With PBE, we obtain for the (0001) face of Zr3CN (R-3) (15.8 Å film) (remark: doubtful: it includes the strain energy of another functional's geometry) a surface energy per unit area of 2.93 J/m².
Calculations on the (010) face of B3N2P (Cm) (8.0 Å film) with MACE-MPA-0 (machine-learned potential) (remark: doubtful) yield a surface energy per unit area of 1.71 J/m².
Calculations on the (001) face of tetragonal WSi2 (15.7 Å film) with PW91 (remark: doubtful: it includes the strain energy of another functional's geometry) yield a surface energy per unit area of 2.42 J/m².
With PBE, we obtain for the (100) surface of LiNiP (P4/nmm) (7.5 Å film) a surface energy per unit area of 0.91 J/m².
With LDA, we obtain for the (110) face of xenotime-type ScAsO4 (7.2 Å film) (remark: doubtful: it includes the strain energy of another functional's geometry) a surface energy per unit area of 1.13 J/m².
Calculations on the (11-20) surface of SrAlGeH (P3m1) (8.5 Å film) with PBE (remark: doubtful: it includes the strain energy of another functional's geometry) yield a surface energy per unit area of 0.81 J/m².
Calculations on the (110) face of YSc2N3 (I4/mmm) (4.6 Å film) with PBEsol yield a surface energy per unit area of 1.12 J/m².
With PET-OMat-S (machine-learned potential), we obtain for the (010) face of TiTaNbMo3 (Cmm2) (9.1 Å film) a surface energy per unit area of 2.25 J/m².
With PBEsol, we obtain for the (010) face of TiMo2 (P21/m) (4.4 Å film) a surface energy per unit area of 2.74 J/m².
Calculations on the (110) face of SnSiO4 (I41/amd) (4.6 Å film) with LDA (remark: doubtful: it includes the strain energy of another functional's geometry) yield a surface energy per unit area of 1.42 J/m².
Calculations on the (11-20) face of Ga2PAs (P3m1) (7.8 Å film) with PBE+D3(BJ) (remark: doubtful: it includes the strain energy of another functional's geometry) yield a surface energy per unit area of 0.82 J/m².
With PET-OMat-S (machine-learned potential), we obtain for the (11-20) surface of GaAlNP (P3m1) (3.5 Å film) a surface energy per unit area of 0.29 J/m².
Calculations on the (11-20) face of CsNbF6 (R-3) (12.0 Å film) with PBEsol yield a surface energy per unit area of 0.07 J/m².
With PBE, we obtain for the (0001) face of Li3Al2 (R-3m) (4.7 Å film) a surface energy per unit area of 0.75 J/m².
Calculations on the (001) face of Ti2Pd3 (Cmcm) (6.8 Å film) with PBEsol yield a surface energy per unit area of 1.75 J/m².
Calculations on the (001) surface of Ag (Fm-3m) (4.1 Å film) with r2SCAN yield a surface energy per unit area of 1.03 J/m². In experiments on Ag (Fm-3m), the mean surface energy is 1.14 J/m².
Calculations on the (11-20) face of CuPt-ordered Ga2AsSb (R3m) (8.3 Å film) with PET-OMAD-S (machine-learned potential) yield a surface energy per unit area of 0.52 J/m².
Calculations on the (11-20) surface of GaAl3Sb4 (R3m) (8.7 Å film) with BLYP+D3 (remark: doubtful: it includes the strain energy of another functional's geometry) yield a surface energy per unit area of 0.70 J/m².
With PET-OMat-S (machine-learned potential), we obtain for the (010) face of PtNiGe2 (Pmc21) (17.8 Å film) a surface energy per unit area of 1.44 J/m².
Calculations on the (010) surface of Ba2Sn (Pnma) (11.4 Å film) with MACE-MPA-0 (machine-learned potential) yield a surface energy per unit area of 0.39 J/m².
Calculations on the (100) face of NiCuAl2 (Imm2) (4.1 Å film) with PBE (remark: doubtful: it includes the strain energy of another functional's geometry) yield a surface energy per unit area of 1.55 J/m².
Calculations on the (010) surface of Au3Ag (C2/m) (8.6 Å film) with PW91 (remark: doubtful: it includes the strain energy of another functional's geometry) yield a surface energy per unit area of 1.18 J/m².
With PBEsol, we obtain for the (11-20) face of Be2YN2Br (P-6m2) (9.4 Å film) (remark: doubtful: it includes the strain energy of another functional's geometry) a surface energy per unit area of -0.43 J/m².
Calculations on the (11-20) face of hexagonal GaP (9.7 Å film) with PBE yield a surface energy per unit area of 0.66 J/m². In experiments on GaP (F-43m), the surface energy is 2.6 J/m² (single crystal, (100) face, indentation bend fracture).